- amorphous HfO2 with a surface OH density of 6.7 nm⁻², band of the Hf-O stretch of OH bonded to two Hf (one mode per cell) at the reacting site after the step O-H* + MoO2Cl2 → O-MoO2Cl* + HCl, 1.2 nm² cell: DFT (PBEsol) (remark: not checked against measurements; one small patch, and a learned potential made the glass; the product may have lower forms; less sure, as it couples to atoms that were held) IR intensity per cell with the field normal to the surface 9.6 km/mol
- wz-CdS (P6_3mc) with 2.78% In substitution on the Cd sublattice, 5.5×10²⁰ cm⁻³, periodic array of neutral dopants, at the undoped r2SCAN+rVV10 lattice, no spin-orbit coupling: DFT (r2SCAN) (remark: not checked against measurements) Fermi velocity relative to that of the undoped band, corrected for supercell zone folding 0.96, band-unfolding weight on the Fermi surface 84 %, In-derived fraction of the band at the Fermi level EF 13 %, replaced-atom character of the undoped band at the Fermi surface 1.3 %
- α-aluminum oxide, yttrium at the aluminum position next to yttrium at the aluminum position (YAl–YAl), charge -1, spin 1/2, about C1 symmetry: DD-PBE0 on HSE06 geometries total aluminum spin population 0.07 electrons, total oxygen spin population 0.37 electrons, total yttrium spin population 0.56 electrons
- amorphous In-Ga-Zn oxide (In:Ga:Zn = 4:1:1), O atom (bonded to 4 In; 3.75 Å from the defect) at interstitial H (charge +1; as a hydroxyl; nearest metals Ga at 2.6 Å, In at 2.6 Å, In at 2.8 Å, In at 3.0 Å and In at 3.3 Å): LAK on r²SCAN geometries (remark: such values missed their lab check; a learned potential made the glass; the structure isn't a minimum in HSE06; includes a lasting rearrangement of the glass) ¹⁷O quadrupolar coupling constant C_Q -2.99 MHz